Simulation summary

Within DFT-HSE06, Mg2ZnO3 (P21/m, no. 11) is found to have an average volume per atom of 9.4 Å^3/atom. Within HISS+SOC, Ti4PdAg (Cmmm, no. 65) is found to have an average volume per atom of 16.4 Å^3/atom. Cs2ThBr5I (I4mm, no. 107) (+1.6% [100] uniaxial strain) was studied in PBE0, where its average volume per atom equals 44.4 Å^3/atom. Ag2HgSiS2Se2 (Fmm2, no. 42) was studied in PET-OMAD-S (machine-learned potential), where its average volume per atom equals 23.4 Å^3/atom.